Calculated properties

- the gas-phase dissociative ionization e⁻ + AlBr3(OMe2) → AlBr2(OMe2) + Br⁺ + 2 e⁻: r2SCAN-D4//ωB97X-D3(BJ) (remark: not checked against measurements) thermochemical reaction threshold ΔE(0 K) 16.27 eV
- gas-phase ion-pair formation e⁻ + MoCl4(NCMe)2 → MoCl3(NCMe)2⁺ + Cl⁻ + e⁻, NCMe: acetonitrile: r2SCAN-D4//ωB97X-D3(BJ) (remark: not checked against measurements) thermochemical reaction threshold ΔE(0 K) 5.37 eV
- the gas-phase dissociative electron attachment e⁻ + AlMe2(PH3) → AlMe2⁻ + PH3: CCSD(T)//ωB97X-D3(BJ) (remark: not checked against measurements) thermochemical reaction threshold ΔE(0 K) -0.59 eV
- gas-phase dissociative ionization e⁻ + GaMe2(NHtBu) → GaMe(NHtBu)⁺ + CH3 + 2 e⁻: PBE0-D3(BJ)//ωB97X-D3(BJ) (remark: not checked against measurements) thermochemical reaction threshold ΔE(0 K) 8.96 eV
- gas-phase electron-impact dissociative ionization e + MoClBr2 → MoClBr⁺ + Br + 2e: ωB97M-V//ωB97X-D3(BJ) (remark: not checked against measurements) thermochemical reaction threshold ΔE(0 K) 11.82 eV
- the gas-phase ion-pair formation e⁻ + SiHFBrI → SiHFI⁺ + Br⁻ + e⁻: ωB97M-V//ωB97X-D3(BJ) (remark: not checked against measurements) thermochemical reaction threshold ΔE(0 K) 8.40 eV
- reaction PO2H(g) + e⁻ → P(O)H(g) + O⁻(g): r2SCAN-D4//ωB97X-D3(BJ) (remark: not checked against measurements) thermochemical reaction threshold ΔE(0 K) 4.51 eV
- gas-phase dissociative ionization e⁻ + AlBr3(thf) → AlBr3⁺ + THF + 2 e⁻, thf: tetrahydrofuran: ωB97M-V//ωB97X-D3(BJ) (remark: not checked against measurements) thermochemical reaction threshold ΔE(0 K) 12.01 eV